Simulation summary

According to DFT-r2SCAN, La3Mg3PdIn2 in P-62m has a shear modulus of 23.4 GPa, a Young's modulus of elasticity of 61.0 GPa, a negative ratio of transverse to axial strain of 0.30, a ρ_calc of 5.58 g/cm^3, a bulk modulus of 50.9 GPa and a universal anisotropy factor A_U of 0.82.
At the r2SCAN+rVV10 shifted to the HSE06 gap level, PbLaInCl6 in P-31c shows a refractive index n (λ → ∞) of 1.88, an optical dielectric constant of 3.52, a refractive index at 589 nm of 1.93, a long-wavelength birefringence of 0.053, a birefringence value (Δn) at λ = 589 nm of 0.056 and a constringence of 22.
According to DFT-r2SCAN, EuNi5P3 in Cmcm has a heat of formation of -0.81 eV atom⁻¹.
According to DFT-r2SCAN, ZrMnZn11 in C2/m has a single-crystal elastic constant C44 of 90.1 GPa, a single-crystal elastic constant C55 of 71.6 GPa, a single-crystal elastic constant C66 of 68.3 GPa, a single-crystal elastic constant C15 of -2.6 GPa, a single-crystal elastic constant C25 of -3.7 GPa and a single-crystal elastic constant C35 of 4.3 GPa.
According to DFT-r2SCAN, Na3POSe3 in Cmc2_1 has an energy above the convex hull of 0.0 meV per atom, a cohesion energy of 3.41 eV atom⁻¹ and a ρ_calc of 3.22 g/cm^3.
At the r2SCAN shifted to the HSE06 gap level, Dion–Jacobson RbNdTa2O7 in P4/mmm (remark: 4f levels left out) shows an absorption threshold for vertical transitions at α = 1 μm⁻¹ of 4.89 eV, a theoretical onset–gap separation (E_onset − E_gap) of 1.21 eV, an absorption threshold for vertical transitions at α = 10 μm⁻¹ of 5.75 eV, a direct absorption coefficient at 589 nm of 0.00 per μm and an ideal solar conversion efficiency of a 0.5 micron thick PV cell without phonon-assisted absorption of 0.0 %.
At the DFT-r2SCAN level, YSc2Mg5 in I4/mmm shows a ħω_p of 3.28 eV, a square root of the mean-square Fermi velocity of 4.34 ×10⁵ m/s, a ρ_0 × λ of 21.3 ×10⁻¹⁶ Ω m², a lowest plasma frequency ω_p of 3.03 eV, an ω_p,max of 3.72 eV and a resistivity × MFP along the best axis of 17.4 ×10⁻¹⁶ Ω m².
At the r2SCAN+rVV10 level, CdGe2Br6 in C2/m shows an energy above the convex hull of 13 meV per atom, a cohesion energy of 2.75 eV atom⁻¹ and a ρ_calc of 4.69 g/cm^3.